{"formula": "magnesium silicon diphosphide", "sg": "Pna2_1", "case": "manganese-on-magnesium substitution, in the growth regime where the defect forms most readily", "xc": "r2SCAN with HSE06 band edges", "remark": "further charges may be stable", "formation energy for E_F in the middle of the band gap [eV]": 0.19}
{"formula": "Nb4Co5As5", "sg": "I-4", "xc": "r2SCAN meta-GGA", "hole effective mass including the polaron correction [m_e]": 4.5}
{"formula": "Zr3WFe8", "sg": "R3m", "xc": "r2SCAN with spin–orbit coupling", "tungsten orbital moment m_orb for S ∥ c [μ_B]": -0.172, "W orbital moment for magnetization along the a axis [μ_B]": -0.200}
{"formula": "ordered Ba0.5Sr0.5CuSF", "sg": "P4mm", "xc": "r2SCAN with spin–orbit coupling", "900 K conductivity-to-relaxation-time ratio (undoped) [×10¹⁸ per Ω m s]": 4.4e-05}
{"formula": "Dy3CuGeSe7", "sg": "P6_3", "case": "gadolinium-on-dysprosium substitution, in the growth regime where the defect forms most readily", "xc": "r2SCAN with HSE06 band edges", "formation energy for E_F in the middle of the band gap [eV]": -0.04}
{"formula": "Fe2VSi", "sg": "Fm-3m", "xc": "r2SCAN with spin–orbit coupling", "iron orbital moment m_orb for S ∥ c [μ_B]": 0.024, "Fe orbital moment for magnetization along the a axis [μ_B]": 0.022}
{"formula": "VMoAu", "sg": "C2/m", "xc": "r2SCAN meta-GGA", "principal EFG component V_zz at the Au site [×10²¹ V/m²]": -11.6, "η_Q(Au)": 0.87, "magnitude of e²qQ/h at the Au site [MHz]": 154, "highest Au NQR frequency [MHz]": 86.0}
{"formula": "RhIrAl2", "sg": "P4/mmm", "xc": "r2SCAN meta-GGA", "principal EFG component V_zz at the Ir site [×10²¹ V/m²]": -2.01, "η_Q(Ir)": 0.00, "magnitude of e²qQ/h at the Ir site [MHz]": 39.6, "highest Ir NQR frequency [MHz]": 19.8}
{"formula": "Y2MnAuC", "sg": "P4/mmm", "xc": "r2SCAN meta-GGA", "principal EFG component V_zz at the Au site [×10²¹ V/m²]": 8.99, "η_Q(Au)": 0.00, "magnitude of e²qQ/h at the Au site [MHz]": 119, "highest Au NQR frequency [MHz]": 59.4}
{"formula": "La2RhIr4B4", "sg": "Fmmm", "xc": "r2SCAN meta-GGA", "η_Q(Rh)": 0.51}
{"formula": "AgAuSe", "sg": "P2_1", "xc": "r2SCAN+rVV10", "principal EFG component V_zz at the Au site [×10²¹ V/m²]": -28.4, "η_Q(Au)": 0.58, "magnitude of e²qQ/h at the Au site [MHz]": 376, "highest Au NQR frequency [MHz]": 198}
{"formula": "β-dipotassium ditelluride", "sg": "P6_3/mmc", "case": "conduction electrons", "xc": "HSE06 with spin–orbit coupling", "Seebeck coefficient at 900 K and a carrier concentration of 1e+21 cm⁻³ [uV/K]": -84}
{"formula": "CsPrHgSe3", "sg": "Cmcm", "xc": "r2SCAN+rVV10", "principal EFG component V_zz at the Hg site [×10²¹ V/m²]": -19.2, "η_Q(Hg)": 0.28}
{"formula": "CoPtSb6", "sg": "C2/m", "xc": "r2SCAN+rVV10", "principal EFG component V_zz at the Pt site [×10²¹ V/m²]": -3.57, "η_Q(Pt)": 0.53}
{"formula": "MgSiAs2(001) (I-42d)/MgGeAs2(001) (I-42d) heterojunction, lattice match 2", "xc": "r2SCAN+rVV10 with HSE06 band edges", "remark": "not checked against measurements", "E_v(MgSiAs2) - E_v(MgGeAs2) [eV]": -0.19}
{"formula": "TlPdTc2O8", "sg": "P-1", "xc": "r2SCAN meta-GGA", "energy separation to the next valence band of the same spin [eV]": 0.66}
{"formula": "Zr2Rh2Au", "sg": "P4/mbm", "case": "197Au Mössbauer spectrum", "xc": "r2SCAN meta-GGA", "nuclear quadrupole splitting of Au [mm/s]": 3.66, "principal EFG component V_zz at the Au site [×10²¹ V/m²]": 34.5, "η_Q(Au)": 0.00}
{"formula": "TaMoMn4", "sg": "F-43m", "xc": "r2SCAN with spin–orbit coupling", "μ_orb of Mn (spins ∥ b) [μ_B]": 0.004, "manganese orbital moment m_orb for S ∥ c [μ_B]": 0.001}
{"formula": "GaN(10-10) contacted by Mg2La", "xc": "r2SCAN with HSE06 band edges", "remark": "this method failed its lab check", "Schottky barrier Φ_n [eV]": 1.07, "Schottky barrier Φ_p [eV]": 2.08}
{"formula": "FePtTe4", "sg": "P2/m", "xc": "r2SCAN+rVV10", "principal EFG component V_zz at the Pt site [×10²¹ V/m²]": 5.83, "η_Q(Pt)": 0.78}
{"formula": "SrMg3(CO3)4", "sg": "R32", "case": "at 300 kelvin", "xc": "r2SCAN meta-GGA", "phonon thermal conductivity (κ_ph) [W/(m K)]": 4.0, "lattice thermal conductivity without isotope scattering [W/(m K)]": 4.0, "lattice contribution to the thermal conductivity with 100 nm grains [W/(m K)]": 3.5, "thermal diffusivity due to phonons [mm²/s]": 1.6, "C_v-weighted anharmonic phonon linewidth as % of frequency": 1.7}
{"formula": "Cr2IrB2", "sg": "Immm", "xc": "r2SCAN with spin–orbit coupling", "Ir orbital moment for magnetization along the a axis [μ_B]": 0.024, "μ_orb of Cr (spins ∥ b) [μ_B]": 0.015}
{"formula": "α-cristobalite-type SiO2(111) with an Ir(111) overlayer", "xc": "r2SCAN+rVV10 with HSE06 band edges", "Schottky barrier Φ_n [eV]": 3.71}
{"formula": "monoclinic titanium(II) oxide", "xc": "r2SCAN+U", "shortest Ti–O bond length [Å]": 2.00}
{"formula": "W3Te4Se2", "sg": "P3m1", "xc": "r2SCAN+rVV10 and r2SCAN", "Fröhlich polaron coupling constant for holes": 0.056, "hole-polaron binding energy E_b [meV]": 1.5, "hole effective mass including the polaron correction [m_e]": 0.71}
{"formula": "Co6AlGe", "sg": "P4/mmm", "xc": "r2SCAN with spin–orbit coupling", "aluminum orbital moment m_orb for S ∥ c [μ_B]": -0.003, "Al orbital moment for magnetization along the a axis [μ_B]": -0.002}
{"formula": "film of Os3Al on amorphous SiO2", "xc": "r2SCAN meta-GGA", "remark": "a learned potential made the glass", "W_sep (unrelaxed) [J/m²]": 1.119}
{"formula": "TaN(11-20) (P-62m) with a ThP(100) (Fm-3m) overlayer", "xc": "r2SCAN+rVV10", "contact potential V_c [eV]": -2.21}
{"formula": "rutile germanium(IV) oxide", "sg": "P4_2/mnm", "case": "germanium self-interstitial, in the growth regime where the defect forms most readily", "xc": "r2SCAN with HSE06 band edges", "remark": "further charges may be stable", "defect formation energy ΔH_D,q (q = +4, E_F = E_V) [eV]": -4.94, "defect formation energy ΔH_D,q (q = +3, E_F = E_V) [eV]": -2.11, "defect formation energy ΔH_D,q (q = +2, E_F = E_V) [eV]": -0.11}
{"formula": "amorphous Nb0.8La0.2O2.3 on GaN", "xc": "r2SCAN meta-GGA", "remark": "a learned potential made the glass", "dielectric film density [g/cm^3]": 4.329, "high-frequency dielectric constant of the insulator": 3.998}
{"formula": "Sr2RhAu3Sn4", "sg": "P-4m2", "xc": "r2SCAN meta-GGA", "principal EFG component V_zz at the Rh site [×10²¹ V/m²]": 0.52}
{"formula": "CsNp(PO4)2", "sg": "P-3", "case": "at 300 kelvin", "xc": "r2SCAN meta-GGA", "ω at 90% κ_ph accumulation (100 nm grains) [1/cm]": 384}